{"compound": "amorphous In-Ga-O with In:Ga = 1:2", "system": "Ga atom (bonded to 4 O; to 5 O without the defect; 1.86 Å from the defect) at an O vacancy with one H 4.3 Å away (charge +1; as H on metal; the missing O was bonded to 1 In and 2 Ga; the metals nearest to the vacant site are Ga at 1.9 Å, In at 2.0 Å, Ga at 2.3 Å, In at 2.9 Å and Ga at 3.5 Å)", "method": "r2SCAN meta-GGA", "remark": "not checked against measurements; a learned potential made the glass; without the cell's charged background, about 0.2 eV higher per unit of positive charge; with the core hole its sign may differ", "initial-state Ga 1s core-level binding energy shift relative to the Ga average in the defect-free film [eV]": 0.83, "initial-state Ga 1s core-level shift (CLS) from the same atom's binding energy in the pristine structure [eV]": 1.21}
{"compound": "amorphous Ga-Zn oxide (Ga:Zn = 1:2)", "system": "Ga atom (neighbours O at 1.82, 1.83 and 1.85 Å; H at 1.71 Å; nearest metal Zn at 3.07 Å; 1.71 Å from the defect) at an O vacancy holding one H (charge +1; as H on metal; the missing O was bonded to 3 Ga; nearest metals Ga at 1.8 Å, Ga at 1.9 Å, Ga at 2.5 Å, Zn at 3.4 Å and Zn at 3.6 Å)", "method": "r2SCAN meta-GGA", "remark": "not checked against measurements; a learned potential made the glass; includes a lasting rearrangement of the glass; without the cell's charged background, about 0.2 eV higher per unit of positive charge; with the core hole its sign may differ", "initial-state Ga 1s core-level binding energy shift relative to the Ga average in the defect-free film [eV]": 0.73, "initial-state Ga 1s core-level shift (CLS) from the same atom's binding energy in the pristine structure [eV]": 0.51}
{"compound": "amorphous Ga-Zn-O with Ga:Zn = 1:1", "system": "Ga atom (bonded to 4 O; 3.12 Å from the defect) at an O vacancy holding one H (charge +1; as H on metal; the missing O was bonded to 1 Ga and 3 Zn; nearest metals Zn at 2.0 Å, Zn at 2.0 Å, Ga at 2.1 Å, Zn at 2.1 Å and Ga at 3.2 Å)", "method": "r2SCAN meta-GGA", "remark": "not checked against measurements; a learned potential made the glass; without the cell's charged background, about 0.2 eV higher per unit of positive charge; with the core hole its sign may differ", "initial-state Ga 1s core-level binding energy shift relative to the Ga average in the defect-free film [eV]": -0.13, "initial-state Ga 1s core-level shift (CLS) from the same atom's binding energy in the pristine structure [eV]": 0.07}
{"compound": "amorphous In-Ga-O with In:Ga = 1:5", "system": "Ga atom (bonded to 5 O; 3.10 Å from the defect) at interstitial H (charge -1; as H on metal; nearest metals Ga at 1.5 Å, Ga at 2.7 Å, Ga at 2.8 Å, Ga at 2.9 Å and Ga at 3.1 Å)", "method": "r2SCAN meta-GGA", "remark": "not checked against measurements; a learned potential made the glass; usually not the lowest form at this charge; without the cell's charged background, about 0.2 eV higher per unit of positive charge; with the core hole its sign may differ", "initial-state Ga 1s core-level binding energy shift relative to the Ga average in the defect-free film [eV]": 0.50, "initial-state Ga 1s core-level shift (CLS) from the same atom's binding energy in the pristine structure [eV]": -0.28}